Pd3Bi2S2 (C2/m), (001) surface
functional: PET-MAD
MLIP molecular adsorption energy of CO2 (MLIP-relaxed structures): -0.24 eV

Sr2Pt5Cu5 (Pmmm), (001) surface
functional: PET-MAD
MLIP molecular adsorption energy of CO2 (MLIP-relaxed structures): -1.40 eV